compound	system	functional	remark	energy of the heaped or upright form less the flat-lying form [eV]
Fe5 cluster on Mo(110)	unreacted adsorbed state	RPBE	the same calculation in r2SCAN+rVV10 missed its lab check	0.98